[PBE0-D3(BJ)//ωB97X-D3(BJ)] exchange reaction SiCl(CH₃)₃(g) + Zn(C₂H₅)₂(g) → Si(CH₂CH₃)(CH₃)₃(g) + Zn(C₂H₅)Cl(g) (remark: not checked against measurements): ΔH‡ (298 K, singlet path, vs. separated reactants) = 123.3 kJ/mol
[PW6B95-D3(BJ)//ωB97X-D3(BJ)] the gas-phase insertion GeCl4 + SiF2 → GeCl3SiClF2 (remark: the same calculation in ωB97M-V missed its lab check on activation energies): ΔH‡ (298 K, singlet path, vs. separated reactants) = 41.9 kJ/mol
[ωB97M-V//PBE0-D3(BJ)] gas-phase reaction SiH3(nPr) → SiH4 + propene (remark: not checked against measurements): ΔH‡_298K for a single step = 311.2 kJ/mol, activation Gibbs energy ΔG‡ at 298 K and 1 bar for a single step = 315 kJ/mol, activation Gibbs energy ΔG‡ at 500 K and 1 bar for a single step = 316 kJ/mol, activation Gibbs energy ΔG‡ at 700 K and 1 bar for a single step = 318 kJ/mol
[PBE0-D3(BJ)] gas-phase reaction W((CH3)3CN)2(N(CH3)2)2 → W((CH3)3CN)2(CH3NCH2) + HN(CH3)2 (remark: the same calculation in ωB97M-V missed its lab check on main-group barriers; the saddle lies below the separated products): activation enthalpy ΔH‡ at 298 K, one step = 173.3 kJ/mol, entropy of activation at 298 K and 1 bar for a single step = -15 J/(mol K)
[r²SCAN+rVV10//PBE0-D3(BJ)] gas-phase reaction AlHI2 → AlI + HI (remark: the same calculation in ωB97M-V missed its lab check on main-group barriers): activation enthalpy ΔH‡ at 298 K, one step = 222.3 kJ/mol
[optB88-vdW//PBE0-D3(BJ)] gas-phase reaction SiBr3N(CH3)2 → CH3NCH2 + SiHBr3 (remark: the same calculation in ωB97M-V missed its lab check on main-group barriers): activation enthalpy ΔH‡ at 298 K, one step = 273.2 kJ/mol
[ωB97M-V//ωB97X-D3(BJ)] gas-phase oxidative addition Ru(acac)2(CO) + HCl → RuH(acac)2Cl(CO), acac: acetylacetonate (remark: this method missed its lab check on activation energies): ΔH‡ (298 K, singlet path, vs. separated reactants) = 52.2 kJ/mol
[CCSD(T)//ωB97X-D3(BJ) (ωB97X-V for some structures)] gas-phase silylation reaction WOCl₄ + SiH₂Cl₂ → WO(SiHCl₂)Cl₃ + HCl (remark: not checked against measurements; its basis overbinds saddles with such heavy atoms, so the barrier is probably too low): ΔH‡ (298 K, singlet path, vs. separated reactants) = 140.1 kJ/mol
[optB88-vdW//PBE0-D3(BJ)] gas-phase reaction cyclo[CH2CH2CH2CH2CH2CH2CHCH] → cyclo[CH2CH2CH2CH2CHCHCHCH] + H2 (remark: the same calculation in ωB97M-V missed its lab check on main-group barriers): activation enthalpy ΔH‡ at 298 K, one step = 225.2 kJ/mol
[PBE0-D3(BJ)] gas-phase reaction AlHMe2 + NH3 → AlHMe(NH2) + CH4 (remark: not checked against measurements; the barrier from the reactants' complex may be much higher): apparent enthalpy barrier of the single step at 298 K, relative to infinitely separated reactants = 3.0 kJ/mol, single-step activation entropy from isolated reactants at T = 298 K, p = 1 bar = -153 J/(mol K)
[r²SCAN-D4//PBE0-D3(BJ)] gas-phase reaction MoOCl4 + H2 → Mo(O)HCl3 + HCl (remark: not checked against measurements): apparent enthalpy barrier of the single step at 298 K, relative to infinitely separated reactants = 128.5 kJ/mol
[PBE0-D3(BJ)] gas-phase reaction SeH(OiPr) → SeH(OH) + propene (remark: not checked against measurements): ΔH‡_298K for a single step = 222.5 kJ/mol, ΔS‡ (298 K, 1 bar), one step = 9 J/(mol K)
[ωB97M(2)//PBE0-D3(BJ)] the gas-phase reaction GaH2(iPr) → GaH + C3H8 (remark: not checked against measurements): ΔH‡_298K for a single step = 229.2 kJ/mol
[CCSD(T)//PBE0-D3(BJ)] gas-phase reaction SiMe3(NEt2) + NH3 → SiMe2(NH2)(NEt2) + CH4 (remark: not checked against measurements; the barrier from the reactants' complex may be much higher): apparent enthalpy barrier of the single step at 298 K, relative to infinitely separated reactants = 217.9 kJ/mol
[ωB97M-V//PBE0-D3(BJ)] gas-phase reaction Hf(CH3)2Cp2 → Hf(CH2)Cp2 + CH4 (remark: this method missed its lab check on main-group barriers): activation enthalpy ΔH‡ at 298 K, one step = 188.1 kJ/mol
[CCSD(T)//PBE0-D3(BJ)] gas-phase reaction TeBr2 + NH3 → TeBr(NH2) + HBr (remark: not checked against measurements; the barrier from the reactants' complex may be much higher): apparent enthalpy barrier of the single step at 298 K, relative to infinitely separated reactants = 112.9 kJ/mol